crystal & symmetry & system & method & remark & result \\
\hline
Ta(CH$_{2}$)* dissociation to Ta* + CH$_{2}$* on the N-terminated (10$\bar{1}$1) surface of ε-TaN & - & - & harmonic transition-state theory on rev-vdW-DF2 & this method missed its lab check on barriers & log10 of the forward rate constant in s⁻¹ (200 °C) 4.3; log10 of the forward rate constant in s⁻¹ (300 °C) 5.8; log10 of the forward rate constant in s⁻¹ (400 °C) 6.8; log10 of the backward rate constant in s⁻¹ (300 °C, per site at unit coverages) 9.1 \\
fluorinated ($\bar{1}$11) facet of m-HfO$_{2}$ carrying 18.3 F per nm² & - & one impact of a neutral 25 eV Xe atom, θ = 0°, impact point 0.1 Å from the uppermost Hf atom, impact parameter 0.54 Å to an F at +1.8 Å and 0.10 Å to an Hf at 0 Å relative to the top, T$_{s}$ = 0 K, at the instant of maximum projectile force & r2SCAN+rVV10 on r2SCAN geometries & not checked against measurements; one trajectory, not a mean & potential energy (relative to the slab at rest and the projectile far away) 12.74 eV \\
amorphous indium zinc oxide with an atomic In:Zn ratio of 1:1 & - & O atom (neighbours Zn at 1.93 Å (which has 4 O), Zn at 2.04 Å (4 O), In at 2.20 Å (5 O), In at 2.43 Å (6 O); 2.5 Å from the defect) at an O vacancy holding one H (charge +1; as H on metal; the missing O was bonded to 2 In and 2 Zn; nearest metals Zn at 1.9 Å, In at 2.1 Å, In at 2.2 Å, Zn at 2.3 Å and Zn at 3.0 Å) & r²SCAN & such values missed their lab check; a learned potential made the glass & quadrupole coupling C_Q of ¹⁷O -2.40 MHz; field-gradient asymmetry η 0.41 \\
mono-H-terminated Ge(100)-(2×1) (one H bonded to each dimer atom) following adsorption of 1.6 HCl per nm² & - & removal of one surface atom as GeH2(g), 1.28 nm^2 surface supercell & r2SCAN+rVV10 & not checked against measurements; a rebuilt layer, which a real surface needn't reach; an upper bound & removal energy (at the easiest site found, with any ligands taken from the surface) 3.99 eV \\
magnesium oxide & - & Li-on-Mg substitution (Li$_{Mg}$), charge 0, spin 1/2, about C4v symmetry, nucleus: O with 6 Mg at 2.08 to 2.14 Å, 2.94 Å from the atom with the most spin, mean of 4 alike & r2SCAN on HSE06 geometries & HSE06, which gave the structure, may spread the hole too far; in a test radical the isotropic part was over 25% off the all-electron value & isotropic ¹⁷O hyperfine coupling a -3.91 MHz; axial ¹⁷O hyperfine coupling b (A∥ = a + 2b) -6.26 MHz \\
Aurivillius-phase strontium bismuth tantalate & Cmc2$_{1}$, orthorhombic & Ba-on-Bi substitution (Ba$_{Bi}$) & HSE06 & a further charge may be stable; not checked against measurements & highest stable charge 3 e; lowest stable charge -1 e \\
unpassivated TiN(100) surface & - & reaction W(NtBu)2(NMe2)2 → W(NtBu)2(NMe2)* + NMe2* (dissociative adsorption), periodic surface cell, 1.16 nm² & transition-state theory on rev-vdW-DF2//r2SCAN+rVV10 & r2SCAN+rVV10 missed its lab check on barriers; a lower path may exist; crowded by its periodic images & log10 of the rate constant of crossing the barrier in s⁻¹ (from the adsorbed state, 100 °C) 0.7; log10 of the rate constant of crossing the barrier in s⁻¹ (from the adsorbed state, 200 °C) 3.5; log10 of the rate constant of crossing the barrier in s⁻¹ (from the adsorbed state, 300 °C) 5.3; log10 of the rate constant of crossing the barrier in s⁻¹ (from the adsorbed state, 400 °C) 6.6 \\
hexagonal osmium & P6$_{3}$/mmc, hexagonal & unsupported (11$\bar{2}$0) film with a thickness of 3.01 nm, made, 22-layer slab at 300 K, current in the [0001] direction & RPBE on rescaled r2SCAN geometries & not checked against measurements; functionals differ widely on its moments & ballistic conductance per width (Fermi level shifted by -0.2 eV) 39.4 G₀/nm; ballistic conductance per width (Fermi level shifted by -0.1 eV) 37.9 G₀/nm; ballistic conductance per width (Fermi level shifted by +0.1 eV) 38.7 G₀/nm; ballistic conductance per width (Fermi level shifted by +0.2 eV) 37.4 G₀/nm \\
SiO2 on Si(111) (model 2) & - & O atom (bonded to 1 Si at 1.55 Å; 0.0 Å from the defect's centre; 0.8 Å into the amorphous SiO2 from the interface) at an O dangling bond (backed by one Si) (charge -1; 0.8 Å into the amorphous SiO2 from the interface) in a stack & r2SCAN ΔSCF on HSE06 geometries & atoms' shifts narrowly missed their lab check; one small model of the interface & core-level O 1s binding-energy shift (relative to the same atom without the defect) -4.30 eV \\
α-quartz silica & P3$_{2}$21, trigonal & N–Li complex (N$_{O}$–Li$_{i}$), charge +1, spin 1/2, about C1 symmetry, nucleus: N with 2 Si at 1.72 to 1.73 Å and 1 Li at 2.00 Å, part of the defect and with the most spin & HSE06 & - & isotropic ¹⁴N hyperfine coupling a 25.2 MHz; axial ¹⁴N hyperfine coupling b (A∥ = a + 2b) 39.9 MHz; quadrupole coupling eQVzz/h of ¹⁴N 5.77 MHz; field-gradient asymmetry η 0.53; net spin on the atom (in its Voronoi cell) 0.874 electrons; net s spin on the atom (in its PAW sphere) 0.020 electrons \\
SiCl$_{2}$* → SiCl* + Cl* on a NiSi(111) slab (Ni/Si-terminated) with a preadsorbed Cl coverage of 3.5 nm⁻² & - & cell cross-section 1.16 nm^2 & optB88-vdW//rev-vdW-DF2 & the same calculation in rev-vdW-DF2 missed its lab check on clean surfaces' barriers; the saddle has no imaginary mode on a rigid slab; the surface itself rearranges; any barrier to entering the layer is left out & energy of the transition state relative to the gas-phase reactant -1.50 eV \\
Ti atom dissolved interstitially in amorphous In$_{2}$O$_{3}$ & - & total charge +4, E$_{F}$ halfway between the band edges, sample mean over cells with the metal at each cell's lowest-energy site & r2SCAN+rVV10 on r2SCAN geometries & not checked against measurements; a learned potential made the glass & solution energy (against bulk Ti) -9.80 eV; solution energy (against a free Ti atom) -14.67 eV \\
β-Si3N4(0001) with 6.0 NH2 and 6.0 NH per nm² & - & surface N atom (bonded to Si, and to Ta of the adsorbate; accepting an H bond from N; level with the adsorbate-free surface's top heavy atom) beside the adsorbed product of the step N-H* + TaCl5 → N-TaCl4* + HCl, coverage 0.67 per nm² & r2SCAN+rVV10 & the product may have lower forms & bond length N-Si 1.72 Å; bond length N-Ta (to the adsorbate) 1.79 Å; hydrogen-bond length from H to its acceptor (accepted from N) 1.85 Å \\
amorphous In-Zn oxide (In:Zn = 2:1) & - & O atom (bonded to 3 In and 2 Zn at 1.98 to 2.53 Å), defect-free, quenched sample 6 & LAK on r2SCAN geometries & such values missed their lab check; a learned potential made the glass & quadrupole coupling C_Q of ¹⁷O -1.98 MHz \\
HZO & Pc, monoclinic & La–vacancy complex (La$_{Hf}$–Vac$_{O}$), polar orthorhombic phase, Hf and Zr in alternate (001) planes, charge +1, on the O site with 2 Hf at 2.04 to 2.13 Å and 1 Zr at 2.17 Å, atom: Zr with 6 O at 2.02 to 2.17 Å, 2.4 Å from the defect & HSE06 ΔSCF on r2SCAN geometries & such values missed their lab check, which had only other elements & core-level Zr 3d binding-energy shift (relative to the perfect crystal) 0.16 eV \\
cubic Zn$_{4}$SeS$_{3}$ & P$\bar{4}$3m, cubic & C-on-Se substitution (C$_{Se}$), ordered phase of the alloy & DD-RSH-CAM & a charge may not be stable & transition level above valence band (+4/+3) 0.29 eV; transition level below conduction band (+4/+3) 3.42 eV \\
MgZnO2 & Pmc21 & La on Zn's site, an ordered alloy & DD-RSH-CAM + a hydrogenic model with r2SCAN's band mass & less sure for a partly filled d or f shell; the host's gap may be too wide; this method missed its lab check & transition level above valence band (+1/0) 5.65 eV; transition level below conduction band (+1/0) 0.08 eV \\
reaction Rh(EtCp)(cod)* + O* → Rh(EtCp)* + cyclo[CH(O)CH2CH2CHCHCH2CH2CH]* on Rh(211) & - & cod: 1,5-cyclooctadiene & optB88-vdW//rev-vdW-DF2 & the same calculation in rev-vdW-DF2 missed its lab check; an adsorbate's ring lies on the surface, and has nearly left its metal; the barrier may be far too high, as the path may not begin at the reactant's lowest pose; only an estimate, as no saddle converged & activation barrier from the separately adsorbed reactants 2.11 eV \\
amorphous indium gallium oxide with an atomic In:Ga ratio of 1:2 & - & O atom (bonded to 2 In and 2 Ga; 3.28 Å from the defect) at interstitial H (charge +1; as a hydroxyl; nearest metals Ga at 2.5 Å, In at 2.6 Å, Ga at 2.7 Å, Ga at 2.8 Å and In at 3.2 Å) & HSE06 on r2SCAN geometries & such values missed their lab check; a learned potential made the glass & quadrupole coupling C_Q of ¹⁷O 3.26 MHz \\
hydroxylated wurtzite ZnO(10-10), with 3.0 terminal OH, 3.0 bridging OH and 3.0 H2O per nm² & - & Si atom (in ClH2Si; bonded to 2 H and Cl, and to O of the surface) of the adsorbed product of the step O-H* + SiH2Cl2 → O-SiH2Cl* + HCl, coverage 0.75 per nm² & PBEsol ΔSCF on r2SCAN+rVV10 geometries & its lab check passed, but had no case like this; the product may have lower forms & core-level Si 2p3/2 binding energy (from the vacuum level of the adsorbate-free surface, calibrated to one measured line) 106.35 eV \\
BH$_{3}$* → BH$_{2}$* + H* on Mo(321) already carrying 10.8 × 10¹⁴ F adatoms/cm² & - & cell cross-section 1.11 nm^2 & RPBE//rev-vdW-DF2 & not checked against measurements; the layer rearranges into a higher form than its reference, and a lower one may exist & reaction energy (each species adsorbed separately) -0.08 eV \\
wurtzite ZnO with 8.33% Cd on the cation sublattice & - & (0001) layer biaxially strained by +3%, one Zn$_{44}$Cd$_{4}$O$_{48}$ quasirandom cell, no configurational averaging & r2SCAN+rVV10 & this method missed its lab check & optical permittivity perpendicular to c 4.65; optical permittivity along c 4.57 \\
InAl3As4 & P-43m & Na on In's site, an ordered alloy & HSE06 & this charge state isn't settled & distance from the Na atom to its nearest neighbour, As (charge +1) 2.78 Å; displacement of the Na atom from the lattice site (charge +1) 0.07 Å \\
reaction in which HF$_{2}$⁻, accompanied by NH$_{4}$⁺, splits the Si–N bond of the silicon nitride model fragment Si(OH)F$_{2}$-NHSiH$_{3}$ in an aqueous medium & - & associative route in 1 M pre-associated etchant with 3 extra explicit solvent waters & LC-ωPBE-D3(BJ)/SMD//B3LYP-D4 & this method missed its lab check & Gibbs energy of the third intermediate relative to the separated reactants (adduct, 25 °C) -17.0 kJ/mol; Gibbs energy of the fourth transition state relative to the separated reactants (Si-N breaks and H transfer, 25 °C) 5.5 kJ/mol; Gibbs energy of the product complex relative to the separated reactants (25 °C) -44.2 kJ/mol \\